## MoNi2 (P6/mmm)
EAM (force field) results
Hill shear modulus: 48.42 GPa
VRH Young's modulus: 129.2 GPa
C11: 222.5 GPa
C12: 102.7 GPa
C13: 65.61 GPa
C33: 256.1 GPa

## Ti2Pt (I4/mmm)
PET-MAD-S 1.6 (machine-learned potential) results
Hill shear modulus: 62.21 GPa
VRH Young's modulus: 163.2 GPa
C11: 201.2 GPa
C12: 144.4 GPa
C13: 102.0 GPa
C33: 203.6 GPa

## Sr4AsP3F4 (Cm)
PET-MAD-S 1.6 (machine-learned potential) results
Hill shear modulus: 26.36 GPa
VRH Young's modulus: 68.64 GPa
maximum zone-centre vibrational frequency of the computational cell: 430.4 cm^-1
SrAsF–SrPF mixing energy (Cmcm endmembers as reference): -5.333 meV/atom
Voigt-Reuss-Hill Poisson ratio ν_VRH: 0.302
vL (polycrystal): 4.728 km/s

## Ru4IrPtNi2Al8 (Fmm2)
PET-OMat-S (machine-learned potential) results
Hill shear modulus: 101.9 GPa
VRH Young's modulus: 259.0 GPa
maximum zone-centre vibrational frequency of the computational cell: 393.5 cm^-1
Ru2PtNiAl4–Ru2IrNiAl4 mixing energy (Pmm2 endmembers as reference): 3.114 meV/atom
Voigt-Reuss-Hill Poisson ratio ν_VRH: 0.271
vL (polycrystal): 6.086 km/s

## InGa4P2N2Sb (Imm2)
PET-OMat-S (machine-learned potential) results
Hill shear modulus: 41.61 GPa
VRH Young's modulus: 106.8 GPa
maximum zone-centre vibrational frequency of the computational cell: 511.9 cm^-1
Voigt-Reuss-Hill Poisson ratio ν_VRH: 0.283
vL (polycrystal): 5.091 km/s
speed of sound (shear waves, polycrystal): 2.799 km/s

## Ba2HgSbBi (Cmc21)
GGA-PBEsol results
Hill shear modulus: 14.95 GPa
VRH Young's modulus: 38.45 GPa
Voigt-Reuss-Hill Poisson ratio ν_VRH: 0.286
vL (polycrystal): 2.635 km/s
speed of sound (shear waves, polycrystal): 1.442 km/s
elastic-constant Debye temperature TD: 143.4 K

## Ni2MoGe3 (Pmc21)
PET-OMat-S (machine-learned potential) results
Hill shear modulus: 75.81 GPa
VRH Young's modulus: 194.9 GPa
Voigt-Reuss-Hill Poisson ratio ν_VRH: 0.285
vL (polycrystal): 5.502 km/s
speed of sound (shear waves, polycrystal): 3.014 km/s
elastic-constant Debye temperature TD: 412.2 K

## Pt2Co3Ru3Al8 (I4/mmm)
PET-OMat-S (machine-learned potential) results
Hill shear modulus: 94.22 GPa
VRH Young's modulus: 242.2 GPa
maximum zone-centre vibrational frequency of the computational cell: 406.6 cm^-1
PtCo3Al4–PtRu3Al4 mixing energy (P4/mmm endmembers as reference): -16.91 meV/atom
Voigt-Reuss-Hill Poisson ratio ν_VRH: 0.285
vL (polycrystal): 6.036 km/s

## Cd3Se2S (F222)
r2SCAN meta-GGA results
Hill shear modulus: 15.72 GPa
VRH Young's modulus: 43.04 GPa
Voigt-Reuss-Hill Poisson ratio ν_VRH: 0.369
vL (polycrystal): 3.793 km/s
speed of sound (shear waves, polycrystal): 1.728 km/s
elastic-constant Debye temperature TD: 191.6 K

## CsKMg2Sb2 (P4mm)
PET-MAD-S 1.6 (machine-learned potential) results
Hill shear modulus: 13.05 GPa
VRH Young's modulus: 31.78 GPa
C11: 48.96 GPa
C12: 4.53 GPa
C13: 11.43 GPa
C33: 23.03 GPa

## Ta8Cr (I4/mmm)
MACE-MPA-0 (machine-learned potential) results
Hill shear modulus: 53.45 GPa
VRH Young's modulus: 147.8 GPa
C11: 289.1 GPa
C12: 167.8 GPa
C13: 172.2 GPa
C33: 284.6 GPa

## HfSe5 (Cmcm)
SevenNet-l3i5+D3(BJ) (machine-learned potential) results
Hill shear modulus: 8.81 GPa
VRH Young's modulus: 23.83 GPa
maximum zone-centre vibrational frequency of the computational cell: 259.2 cm^-1
Voigt-Reuss-Hill Poisson ratio ν_VRH: 0.353

## Cs5HF4 (I4/m)
PET-MAD-S 1.6 (machine-learned potential) results
Hill shear modulus: 10.88 GPa
VRH Young's modulus: 27.70 GPa
C11: 41.55 GPa
C12: 12.25 GPa
C13: 7.90 GPa
C33: 44.11 GPa

## Zr4Zn6AlSn5 (Fmmm)
SevenNet-l3i5 (machine-learned potential) results
Hill shear modulus: 19.24 GPa
VRH Young's modulus: 53.29 GPa
maximum zone-centre vibrational frequency of the computational cell: 228.2 cm^-1
Zr2Zn3Al3–Zr2Zn3Sn3 mixing energy (Pmmm endmembers as reference): -4.949 meV/atom
Voigt-Reuss-Hill Poisson ratio ν_VRH: 0.385
vL (polycrystal): 3.735 km/s

## TiOsRuSi (F-43m)
PET-MAD-S 1.6 (machine-learned potential) results
Hill shear modulus: 129.2 GPa
VRH Young's modulus: 327.1 GPa
C11: 450.1 GPa
C12: 125.0 GPa
C44: 110.7 GPa
Voigt-Reuss-Hill Poisson ratio ν_VRH: 0.266

## BaSrCaPbSe4 (P2/m)
GGA-PBEsol results
Hill shear modulus: 26.99 GPa
VRH Young's modulus: 68.04 GPa
Sr2CaPbSe4–Ba2CaPbSe4 mixing energy (P2/m endmembers as reference): 13.52 meV/atom
Voigt-Reuss-Hill Poisson ratio ν_VRH: 0.261
vL (polycrystal): 3.899 km/s
speed of sound (shear waves, polycrystal): 2.219 km/s

## SrYLuF8 (C2)
PET-MAD-S 1.6 (machine-learned potential) results
Hill shear modulus: 33.85 GPa
VRH Young's modulus: 90.47 GPa
maximum zone-centre vibrational frequency of the computational cell: 457.2 cm^-1
SrY2F8–SrLu2F8 mixing energy (C2/m endmembers as reference): 1.336 meV/atom
Voigt-Reuss-Hill Poisson ratio ν_VRH: 0.337
vL (polycrystal): 4.833 km/s

## Co5Al2Ga4 (Imm2)
MACE-MPA-0 (machine-learned potential) results
Hill shear modulus: 83.48 GPa
VRH Young's modulus: 212.9 GPa
maximum zone-centre vibrational frequency of the computational cell: 322.0 cm^-1
Co5Ga6–Co5Al6 mixing energy (Immm endmembers as reference): -4.766 meV/atom
Voigt-Reuss-Hill Poisson ratio ν_VRH: 0.275
vL (polycrystal): 5.985 km/s

## BaPdP (P-6m2)
PET-MAD-S 1.6 (machine-learned potential) results
Hill shear modulus: 30.09 GPa
VRH Young's modulus: 79.04 GPa
C11: 121.5 GPa
C12: 73.01 GPa
C13: 35.61 GPa
C33: 111.6 GPa

## Pb5GeSe6 (P-62m)
PET-OMat-S (machine-learned potential) results
Hill shear modulus: 16.01 GPa
VRH Young's modulus: 42.94 GPa
maximum zone-centre vibrational frequency of the computational cell: 154.3 cm^-1
Voigt-Reuss-Hill Poisson ratio ν_VRH: 0.341
vL (polycrystal): 2.961 km/s
speed of sound (shear waves, polycrystal): 1.455 km/s

## InAlS3 (Cmc21)
PET-OMat-S+D3(BJ) (machine-learned potential) results
Hill shear modulus: 14.58 GPa
VRH Young's modulus: 38.99 GPa
Voigt-Reuss-Hill Poisson ratio ν_VRH: 0.337

## BaOsFeO6 (P312)
CHGNet 0.3.0 (machine-learned potential) results
Hill shear modulus: 19.60 GPa
VRH Young's modulus: 52.98 GPa
C11: 111.7 GPa
C12: 66.93 GPa
C13: 44.38 GPa
C33: 55.21 GPa

## ScHf2NiCu2Al3 (Amm2)
MACE-MPA-0 (machine-learned potential) results
Hill shear modulus: 57.60 GPa
VRH Young's modulus: 147.8 GPa
Voigt-Reuss-Hill Poisson ratio ν_VRH: 0.283
vL (polycrystal): 5.011 km/s
speed of sound (shear waves, polycrystal): 2.756 km/s
elastic-constant Debye temperature TD: 360.9 K

## Ni18Al4GaSi (I4/mmm)
PET-OMat-S (machine-learned potential) results
Hill shear modulus: 84.23 GPa
VRH Young's modulus: 220.1 GPa
maximum zone-centre vibrational frequency of the computational cell: 343.5 cm^-1
Ni9Al2Si–Ni9Al2Ga mixing energy (P4/mmm endmembers as reference): 1.582 meV/atom
Voigt-Reuss-Hill Poisson ratio ν_VRH: 0.307
vL (polycrystal): 6.216 km/s

## Cd3HgS2Te2 (P3m1)
GGA-PBEsol results
Hill shear modulus: 14.06 GPa
VRH Young's modulus: 38.45 GPa
C11: 67.72 GPa
C12: 40.19 GPa
C13: 34.27 GPa
C33: 80.52 GPa

## LaY3Ni14 (R3m)
MACE-MPA-0 (machine-learned potential) results
Hill shear modulus: 54.52 GPa
VRH Young's modulus: 143.0 GPa
maximum zone-centre vibrational frequency of the computational cell: 290.3 cm^-1
Y2Ni7–La2Ni7 mixing energy (R-3m endmembers as reference): 8.278 meV/atom
Voigt-Reuss-Hill Poisson ratio ν_VRH: 0.312
vL (polycrystal): 5.045 km/s

## Sc2TaNbO8 (P2)
GGA-PBEsol results
Hill shear modulus: 70.09 GPa
VRH Young's modulus: 186.0 GPa
Voigt-Reuss-Hill Poisson ratio ν_VRH: 0.327
vL (polycrystal): 6.807 km/s
speed of sound (shear waves, polycrystal): 3.452 km/s
elastic-constant Debye temperature TD: 509.3 K

## MnFe6Co7 (P2/m)
PET-OMat-S (machine-learned potential) results
Hill shear modulus: 82.45 GPa
VRH Young's modulus: 212.9 GPa
Voigt-Reuss-Hill Poisson ratio ν_VRH: 0.291

## TiVMoCo (F-43m)
MACE-MPA-0 (machine-learned potential) results
Hill shear modulus: 72.97 GPa
VRH Young's modulus: 194.5 GPa
C11: 321.3 GPa
C12: 130.3 GPa
C44: 60.89 GPa
Voigt-Reuss-Hill Poisson ratio ν_VRH: 0.333

## ScPt2Ge (Cmcm)
PET-OMAD-S (machine-learned potential) results
Hill shear modulus: 67.26 GPa
VRH Young's modulus: 177.9 GPa
maximum zone-centre vibrational frequency of the computational cell: 282.5 cm^-1
Voigt-Reuss-Hill Poisson ratio ν_VRH: 0.322
vL (polycrystal): 4.456 km/s
speed of sound (shear waves, polycrystal): 2.282 km/s

## Ti6Al2C (Fm-3m)
SevenNet-0 (machine-learned potential) results
Hill shear modulus: 24.55 GPa
VRH Young's modulus: 69.10 GPa
C11: 139.6 GPa
C12: 116.9 GPa
C44: 40.92 GPa
Voigt-Reuss-Hill Poisson ratio ν_VRH: 0.407

## Ni3PtSi4Ge4 (I4/mmm)
MACE-MPA-0 (machine-learned potential) results
Hill shear modulus: 34.76 GPa
VRH Young's modulus: 95.85 GPa
maximum zone-centre vibrational frequency of the computational cell: 351.3 cm^-1
NiSiGe–PtSiGe mixing energy (P4/mmm endmembers as reference): 2.788 meV/atom
Voigt-Reuss-Hill Poisson ratio ν_VRH: 0.379
vL (polycrystal): 5.087 km/s